Formula	Symmetry	System	Functional	Remark	Result
GaP	-	Ga self-interstitial (Gaᵢ), minimum-energy configuration at every charge state	DFT-HSE06	not checked against measurements	transition level above valence band (+2/+1) 0.55 eV; pressure coefficient of the transition level's height above the valence band (+2/+1) -20 meV/GPa; pressure coefficient of the transition level's depth below the conduction band (+2/+1) 0 meV/GPa
the gas-phase ion-pair formation e⁻ + CH3CF3 → CF3⁻ + CH3⁺ + e⁻	-	parent molecule: 1,1,1-trifluoroethane	ωB97M-V//ωB97X-D3(BJ)	not checked against measurements	thermochemical threshold energy at 0 K 12.33 eV
wurtzite CoO(0001) with 5.7 bridging OH per nm² (a model of cobalt's native oxide) versus amorphous SiO2 with 4.1 OH per nm²	-	initial uptake of tricarbonyl(trimethylenemethane)ruthenium after the inhibitor acetylacetone (enol) (100 Pa; a full layer wherever it stays), precursor at 10 Pa	transition-state theory on rev-vdW-DF2//r2SCAN+rVV10 (no better than guessing on published processes)	this method missed its lab check on sticking probabilities; first steps on ideal surfaces, not a film's selectivity; one patch of a glass that a learned potential made; the reference surface relaxed to a lower form; the slab has a lower form; this approach missed its lab check on selectivity; this method nearly closes the oxide's gap; uptake on oxidised Co is rough	log10 of the uptake rate on oxidised Co over that on SiO2 (150 °C) -18.6
α-cristobalite SiO2(101) with 4.9 single silanols per nm²	-	band of the Si-I stretch of I bonded to Si (mixed with the skeletal bend at SiH2 bonded to I and O; one mode per cell) at the reacting site before the step O-SiH2I* + H2O → O-SiH2(OH)* + HI (earlier: SiH2I2 binds at O-H and loses I as HI), 1.6 nm² cell	r2SCAN+rVV10	less sure, as it couples to atoms that were held	share of the named motion in the band 58 %
dissociation of adsorbed O₂ into 2 adsorbed O atoms on Rh(111) at a Cl precoverage of 4.0 nm⁻²	-	periodic surface cell of 1.01 square nanometres	r2SCAN+rVV10//rev-vdW-DF2	not checked against measurements; the slab's lower magnetic state isn't used	reaction energy (each species adsorbed separately) -2.36 eV
ZnF2(110)	-	ligand transfer F* + SiHCl(CH3)2 → Cl* + SiHF(CH3)2, which hands Cl to a top Zn atom (originally bonded to 5 F), 1.65 nm² cell	ωB97M-V//r2SCAN+rVV10	not checked against measurements	adsorption energy before reaction (negative if bound) -1.04 eV; reaction energy (from the separated reactants to the separated products) -0.49 eV; reaction energy (from the separated reactants to the adsorbed products, before desorption) -1.04 eV; desorption energy of the gaseous product 0.55 eV; reaction energy (from the separated reactants to the separated products, in the surface's lowest form found) -0.67 eV
breaking of the Al-O bond in a cluster model of Al₂O₃, AlF₂(H₂O)-OAl(OH)₂(H₂O), by HF with H₃O⁺ participation in the aqueous phase	-	via initial addition of the incoming ligand to the metal, 1 M etchant as a preformed complex, 3 added explicit waters	r2SCAN-D4/SMD//B3LYP-D4	this method missed its lab check; the metal has fewer neighbors than in many solids, so may react far more easily than its film; the metal may hold too few waters; ωB97M-V's barriers on metals are below measured ones; forms with a further bridge, which can be much lower, were left out	Gibbs energy barrier at 25 °C (largest rise from the reactants or any minimum reached first) 40.0 kJ/mol; log10 of the Eyring rate per bond in s⁻¹ (25 °C, 1 mol/L of preassociated etchant) 5.8
antipolar Pbca HfO₂ (010) slab in vacuum (6 cation layers)	-	indices referred to a 10.0 × 5.2 × 5.0 Å cell, in-plane lattice parameters optimized, as-cut areas used, clean surfaces	one-shot HSE06 on r2SCAN+rVV10 orbitals and geometries	not checked against measurements	surface energy (mean of both faces) 1.71 J/m²; energy relative to the bulk monoclinic (P21/c) phase 504.3 meV per cation; energy of the crystal that it was cut from relative to the bulk monoclinic (P21/c) phase 56.9 meV per cation
O at an interstitial site in amorphous In-Ga-Zn oxide (In:Ga:Zn = 2:1:3 at. ratio)	-	net charge -1, bond distances: O-Ga 1.89 Å, O-Zn 1.94/2.12 Å	DFT-r2SCAN	a learned potential made the glass	Bader charge of that O -1.04 e
untwisted double-layer WSe₂ with staggered AbA BcB stacking order	-	vertical pressure P_z = 2 GPa, site labels in bottom-up order, uppercase anions	optB86b-vdW	not checked against measurements; sensitive to the choice of valence shells	interlayer spacing between the facing atomic planes 2.985 Å
Al6Re	Cmcm	jump of one host Al atom into a neighboring Al vacancy, 2.66 Å jump with fractional vector 0.35, 0, 0, from the 8e Al site to an equivalent one	DFT-r2SCAN	not checked against measurements	energy barrier 0.30 eV
clean Mo(110)	-	GaCl3 adsorbed on a full inhibitor layer of (dimethylamino)trimethylsilane (bound by SiMe3(NMe2) → SiC5H14N* + ½ H2; 2.0 per nm²), 1.54 nm² periodic slab model	rev-vdW-DF2//r2SCAN+rVV10	not checked against measurements	molecular adsorption energy (negative if bound) -1.86 eV